Sn2Zn2CaBa in P-3m1 was studied in r²SCAN, where its nearest-neighbour Zn–Sn distance equals 2.68 Å, its nearest-neighbour Ca–Zn distance equals 3.24 Å and its nearest-neighbour Ba–Sn distance equals 3.63 Å. Within r²SCAN, Mn5Ge in Cmmm is found to have a nearest-neighbour Mn–Ge distance of 2.67 Å and a nearest-neighbour Mn–Mn distance of 2.67 Å.